Calculated properties

Q: What does r²SCAN give for O-site H (H_O) in an amorphous InGaZnO₄ model cooled at 270 K/ps (total charge 0, r(H–Zn)₁ = 1.72 Å, r(H–Zn)₂ = 1.73 Å, r(H···O) = 2.54 Å to the nearest O) (remark: a learned potential made the glass)?
A: The QTAIM charge of H is -0.47 e.

Q: What does r²SCAN give for substitutional hydrogen on an oxygen site, H_O, in amorphous indium gallium zinc oxide (In:Ga:Zn = 3:2:1) (defect charge state 0, H environment: 3 bonded In (1.89, 2.06, 2.20 Å), nearest O (2.48 Å)) (remark: a learned potential made the glass)?
A: The QTAIM charge of H is -0.51 e.

Task: estimate the r²SCAN result for hydrogen trapped by the nitrogen vacancy in titanium nitride TiN [Fm3̄m] (H coordinated by 6 Ti).
Answer: QTAIM atomic charge q(H) -0.85 e and volume of the H atom's Bader basin 7.1 Å³

Task: estimate the r²SCAN result for H interstitial in amorphous In-Ga-Zn-O (In:Ga:Zn = 1:3:6) (charge state 0, H bonded to Ga (1.78 Å), closest O 2.40 Å away from H) (remark: a learned potential made the glass).
Answer: QTAIM charge of H -0.16 e

Q: What does r²SCAN give for H interstitial migration in zirconium nitride ZrN [Fm3̄m] (at the highest-energy saddle point for 3D diffusion, H coordinated by 2 Zr and 2 N)?
A: The QTAIM atomic charge q(H) is -0.44 e and the volume of the H atom's Bader basin is 3.8 Å³.

Q: What does r²SCAN give for an O vacancy holding one H in amorphous In-Ga-Zn oxide (In:Ga:Zn = 3:1:1) (charge 0, with H bonded to Zn at 1.73 Å, In at 1.90 Å, and 2.74 Å from the nearest O) (remark: a learned potential made the glass)?
A: The QTAIM charge of H is -0.47 e.

Task: estimate the r²SCAN result for substitutional hydrogen on an oxygen site, H_O, in amorphous indium gallium zinc oxide (In:Ga:Zn = 1:1:2) (charge state 0, H bonded to Ga (1.79 Å) and In (1.92 Å), closest O 2.75 Å away from H) (remark: a learned potential made the glass).
Answer: QTAIM charge of H -0.38 e

Task: estimate the r²SCAN result for one H sitting in an O vacancy of amorphous Ga-Zn oxide having Ga:Zn = 1:2 (charge state 0, H bonded to Ga (1.65 Å) and Zn (1.94 Å), closest O 2.70 Å away from H) (remark: a learned potential made the glass).
Answer: QTAIM charge of H -0.42 e

Q: What does r²SCAN give for H in an interstitial position in tungsten carbide W₂C [P3̄1m] (another low-energy site, H with 6 W and 2 C neighbors, 2.10 Å from the nearest ideal W lattice position)?
A: The QTAIM atomic charge q(H) is -0.44 e and the volume of the H atom's Bader basin is 3.6 Å³.

Q: What does r²SCAN give for an O vacancy holding one H in amorphous In-Ga oxide (In:Ga = 1:5) (charge 0, with H bonded to In at 1.80 Å, In at 2.33 Å, and 2.49 Å from the nearest O) (remark: a learned potential made the glass)?
A: The QTAIM charge of H is -0.39 e.

Q: What does r²SCAN give for an O vacancy holding one H in amorphous Ga-Zn oxide (Ga:Zn = 5:1) (charge 0, with H bonded to Ga at 1.55 Å, Ga at 2.18 Å, and 2.46 Å from the nearest O) (remark: a learned potential made the glass)?
A: The QTAIM charge of H is -0.40 e.

Task: estimate the r²SCAN result for hydrogen trapped by the aluminum vacancy in tantalum aluminum carbide Ta₂AlC [P6₃/mmc] (H coordinated by 3 Ta).
Answer: QTAIM atomic charge q(H) -0.57 e and volume of the H atom's Bader basin 6.6 Å³

Q: What does r²SCAN give for substitutional hydrogen on an oxygen site, H_O, in amorphous indium gallium zinc oxide (In:Ga:Zn = 4:1:1) (charge state 0, H bonded to Ga (1.79 Å) and In (1.84 Å), closest O 2.47 Å away from H) (remark: a learned potential made the glass)?
A: The QTAIM charge of H is -0.45 e.

Q: What does r²SCAN give for one hydrogen atom introduced into the amorphous Ti₃₅Si₂₂N₄₃ structure (in one cell, at the highest saddle of the easiest endless path, with nearby atoms Si 1.63, Si 1.82, N 2.33 Å away) (remark: a learned potential made the glass)?
A: The Bader charge Q_B of hydrogen is -0.70 e, the estimated hydrogen partial volume v_H is -0.2 Å³ and the displacement of the most displaced host atom (Si) is 0.15 Å.

Task: estimate the r²SCAN result for an extra H atom in amorphous Ru50Ta50 (in one cell, at the highest saddle of the easiest endless path, with nearby atoms Ru 1.74, Ta 1.88, Ta 1.90 Å away) (remark: a learned potential made the glass).
Answer: Bader charge Q_B of hydrogen -0.46 e, estimated hydrogen partial volume v_H 2.9 Å³ and displacement of the most displaced host atom (Ru) 0.22 Å

Task: estimate the r²SCAN result for hydrogen trapped by the carbon vacancy in titanium aluminum carbide Ti₂AlC [P6₃/mmc] (H coordinated by 6 Ti).
Answer: QTAIM atomic charge q(H) -0.80 e and volume of the H atom's Bader basin 7.0 Å³

Task: estimate the r²SCAN result for one H sitting in an O vacancy of amorphous In-Zn oxide having In:Zn = 1:2 (total charge 0, r(H–Zn)₁ = 1.64 Å, r(H–Zn)₂ = 1.69 Å, r(H···O) = 2.66 Å to the nearest O) (remark: a learned potential made the glass).
Answer: QTAIM charge of H -0.43 e

Q: What does r²SCAN give for substitutional hydrogen on an oxygen site, H_O, in amorphous indium gallium zinc oxide (In:Ga:Zn = 2:1:2) (charge state 0, H bonded to Ga (1.59 Å) and Zn (1.76 Å), closest O 2.61 Å away from H) (remark: a learned potential made the glass)?
A: The QTAIM charge of H is -0.41 e.

Task: estimate the r²SCAN result for H trapped at a vacancy of N in Ti2N [P42/mnm] (H next to 6 Ti).
Answer: QTAIM atomic charge q(H) -0.82 e and volume of the H atom's Bader basin 6.2 Å³

Task: estimate the r²SCAN result for H interstitial at the (0001) I1 stacking fault in zinc oxide ZnO [P6₃mc] (q = +1).
Answer: Bader charge of H at the lowest-energy site in the fault 0.52 e, shortest interatomic distance from H at its lowest-energy position in the fault 0.965 Å, QTAIM charge of H at a site remote from the fault 0.52 e and nearest-neighbor distance of H far from the fault 0.964 Å

Q: What does r²SCAN give for H interstitial in amorphous In-Ga-Zn-O (In:Ga:Zn = 2:1:1) (q = 0, d(H–Zn) = 1.80, 1.90 Å, d(H–In) = 2.02 Å, nearest H···O = 2.21 Å) (remark: a learned potential made the glass)?
A: The QTAIM charge of H is -0.22 e.

Q: What does r²SCAN give for an O vacancy holding one H in amorphous Ga-Zn oxide (Ga:Zn = 1:5) (charge 0, with H bonded to Ga at 1.64 Å, Ga at 1.73 Å, and 2.31 Å from the nearest O) (remark: a learned potential made the glass)?
A: The QTAIM charge of H is -0.45 e.

Task: estimate the r²SCAN result for one H sitting in an O vacancy of amorphous Ga-Zn oxide having Ga:Zn = 1:1 (charge state 0, H bonded to Ga (1.59 Å) and Zn (1.91 Å), closest O 2.83 Å away from H) (remark: a learned potential made the glass).
Answer: QTAIM charge of H -0.44 e

Task: estimate the rev-vdW-DF2 result for the saddle point for H migration into the Mo(110) surface (θ_H = 10.7 nm⁻² (6 atoms/cell), least-bound adatom between its lowest on-surface minimum and its lowest subsurface minimum at depth ≤ 2.15 Å, rest of the adlayer still adsorbed) (remark: the saddle leads to a state with another adatom moved).
Answer: AIM atomic charge q_H -0.47 e

Task: estimate the RPBE result for H interstitial migration in Co [P6₃/mmc] (FM state, at the energy maximum along the 3D migration path, H 3-fold coordinated to Co).
Answer: QTAIM atomic charge q(H) -0.28 e, volume of the H atom's Bader basin 2.9 Å³, H site moment, m(H) 0.02 μB and Δμ_tot relative to the defect-free crystal -0.6 μB

Task: estimate the r²SCAN result for hydrogen trapped by the carbon vacancy in vanadium carbide VC [Fm3̄m] (H coordinated by 6 V) (remark: run without spin, though r2SCAN would give the crystal moments).
Answer: QTAIM atomic charge q(H) -0.62 e and volume of the H atom's Bader basin 6.2 Å³

Q: What does r²SCAN give for vacancy-trapped hydrogen in Rh [Fm3̄m] (H coordinated by 3 Rh)?
A: The QTAIM atomic charge q(H) is -0.09 e and the volume of the H atom's Bader basin is 3.8 Å³.

Q: What does r²SCAN give for H interstitial in amorphous In-Ga-Zn-O (In:Ga:Zn = 1:3:2) (charge state 0, H bonded to Zn (1.62 Å) and In (2.17 Å), closest O 2.25 Å away from H) (remark: a learned potential made the glass)?
A: The QTAIM charge of H is -0.34 e.

Q: What does r²SCAN give for substitutional hydrogen on an oxygen site, H_O, in amorphous indium gallium zinc oxide (In:Ga:Zn = 5:1:6) (charge state 0, H bonded to Zn (1.65 Å) and In (1.88 Å), closest O 2.44 Å away from H) (remark: a learned potential made the glass)?
A: The QTAIM charge of H is -0.45 e.

Q: What does r²SCAN give for one H sitting in an O vacancy of amorphous In-Ga oxide having In:Ga = 1:2 (charge state 0, H bonded to Ga (1.63 Å) and In (2.03 Å), closest O 2.55 Å away from H) (remark: a learned potential made the glass)?
A: The QTAIM charge of H is -0.46 e.

Q: What does r²SCAN give for H in an interstitial position in titanium boride TiB₂ [P6/mmm] (H at its preferred site, with 1 B and 3 Ti in its coordination shell)?
A: The QTAIM atomic charge q(H) is -0.48 e and the volume of the H atom's Bader basin is 3.2 Å³.

Task: estimate the r²SCAN result for interstitial H in VSi2 [P6222] (most stable site, H next to 2 V and 2 Si).
Answer: QTAIM atomic charge q(H) -0.69 e and volume of the H atom's Bader basin 4.1 Å³